Calculated properties

According to r2SCAN with HSE06 band edges, a Zr atom occupying a Sc lattice site in monoclinic perovskite bismuth scandium oxide (4e site at (0, 0.25, 0.25), most favorable growth conditions for the defect) has a formation energy (E_F = E_g/2) of -0.14 eV.
At the DFT (r2SCAN) level, Zr(C₂O₄)(OH)₂ in #15 (T/K = 300) shows a median phonon scattering time for heat-carrying modes in the direction of best heat conduction of 6.9 ps.
At the r2SCAN + SOC level, Ti₄MnIn₃ in #123 shows a local orbital moment on Mn for spin quantisation along the a axis of 0.009 Bohr magnetons.
According to r2SCAN+rVV10, Cu₂O(110) covered by Ni₃P(110) (remark: this method failed a lab check: work of separation) has an interfacial work of separation of 1.84 J/m^2.
According to r2SCAN with hybrid band edges, the amorphous Ti₀.₈Al₀.₂O₁.₉/4H-SiC insulator-semiconductor interface (remark: a learned potential made the glass; this method missed its lab check) has a hole barrier height of 2.13 eV.
According to DFT (r2SCAN), HfAu2 in I4/mmm has a Weiss constant θ of 34 K.
According to r2SCAN with HSE06 band edges, a N atom occupying an O lattice site in NaPO₃ (sodium metaphosphate) in #2 (2i site at (0.13, 0.91, 0.24), under the growth conditions most favorable for the defect) (remark: further charges may be stable) has a formation energy (E_F = E_g/2) of 1.24 eV.
According to hybrid DFT (HSE06), Cs₈Au₃Cl₄ in #12 has a calculated smallest direct band-gap energy E_g,dir of 0.48 eV.
According to DFT (r2SCAN), Ag2AuAl in C2/m has an electric field gradient V_zz at Au of -8.46 ×10²¹ V/m², an EFG asymmetry parameter η at the Au site of 0.06, a magnitude of the Au quadrupole coupling constant of 112 MHz and a highest NQR transition frequency for Au of 56.0 MHz.
According to DFT (r2SCAN), In on Si's site next to Sn on Si's site in diamond cubic Si in Fd-3m has an E(0/-) - E_VBM of 0.21 eV.
At the r2SCAN+rVV10 level, Ba₈Pt₃S in #166 shows a DOS at E_F of 0.62 per eV per atom and a bare electronic specific heat coefficient γ of 17.5 mJ/(mol K²).
According to r2SCAN+rVV10 with HSE06 band edges, a native Pt interstitial in Pt₂SnS₆ in #12 (in the growth regime where the defect forms most readily) (remark: further charges may be stable) has a defect formation energy at the valence band maximum (q = +2) of -0.03 eV.
At the r2SCAN + SOC level, Mg3MnCo8 in R3m shows a MCA constant of -0.022 MJ/m³ and an E_MCA of -0.0024 meV per magnetic atom.
At the r2SCAN+rVV10 level, LaPtSb in #186 shows an electric field gradient V_zz at Pt of 34.3 ×10²¹ V/m² and an EFG asymmetry parameter η at the Pt site of 0.00.
According to r2SCAN+U+rVV10, Co(O₂)F₂ in #13 has a DOS effective mass m_d* of the conduction band of 14 m_e, a 300 K effective density of conduction-band states N_C of 1.3e+21 per cm³ and a separation between E_c↑ and E_c↓ of 0.01 eV.
At the DFT (r2SCAN) level, Ir-193 Moessbauer spectrometry of RhIr₂Zn in #12 shows a Mössbauer quadrupole splitting of iridium of 1.06 mm/s, an electric field gradient V_zz at Ir of 6.47 ×10²¹ V/m² and an EFG asymmetry parameter η at the Ir site of 0.63.
According to DFT (r2SCAN), Zn2MnS3 in Cc has a square root of the a-axis mean-square displacement of Zn at 298 K of 0.108 Å, an RMS atomic displacement (Zn, b axis, 298 K) of 0.107 Å, a u_rms of Zn along c at 298 K of 0.107 Å, a square root of the a-axis mean-square displacement of Mn at 298 K of 0.108 Å, an RMS atomic displacement (Mn, b axis, 298 K) of 0.107 Å and a u_rms of Mn along c at 298 K of 0.112 Å.
At the r2SCAN + SOC level, La2ZrS5 in Pnma shows a Seebeck coefficient α at 600 K without doping of 113 uV/K.
At the r2SCAN with HSE06 band edges level, a vanadium-on-Bi antisite defect in BiVO₄ (bismuth vanadium tetraoxide) in #60 (remark: further charges may be stable) shows a zero-phonon energy for electron capture at a centre of charge +2 of 2.05 eV, a lattice relaxation energy for electron capture by the +2 charge state of 1.01 eV, a mean energy of the phonons coupled to electron capture by a center of charge +2 of 72 meV, a classical nonradiative multiphonon (NMP) barrier for electron capture in charge state +2 of 0.27 eV, a PL band maximum ħω_max for radiative capture of a CBM electron in charge state +2 of 1.04 eV and a spectral width of the emission at T = 300 K (e⁻ capture, initial q = +2) of 0.68 eV.
According to DD-RSH-CAM, Te vacancy in Cu2Ga2Te3S in C2 (site 2a at 0 0.73 0) (remark: further charges may be stable) has an E(2+/0) - E_VBM of 0.18 eV, an E_CBM - E(2+/0) of 1.62 eV, an E(0/-) - E_VBM of 1.28 eV and an E_CBM - E(0/-) of 0.52 eV.
According to DFT (r2SCAN), AgBiCu₂F₈ in #97 has a u_rms of Ag along c at 298 K of 0.133 Å, a root-mean-square displacement of silver perpendicular to the c axis at 298 K of 0.108 Å, a u_rms of Bi along c at 298 K of 0.084 Å, a root-mean-square displacement of bismuth perpendicular to the c axis at 298 K of 0.092 Å, a u_rms of Cu along c at 298 K of 0.097 Å and a root-mean-square displacement of copper perpendicular to the c axis at 298 K of 0.109 Å.
At the r2SCAN + SOC level, Sc₂MnCo₃ in #194 shows a MCA constant of 0.29 MJ/m³, an E_MCA of 0.039 meV per magnetic atom and a μ₀H_K of 0.83 T.
At the DFT (r2SCAN) level, Sr₂PtScO₆ in #12 shows a Curie point T_c of 137 K, a mean-field ordering temperature of 200 K, a Weiss constant θ of 200 K and a bandwidth of the spin-wave dispersion of 155 meV.
According to G0W0@HSE06, YNiSb in F-43m (on the r2SCAN structure) has a calculated VBM–CBM gap of 0.65 eV.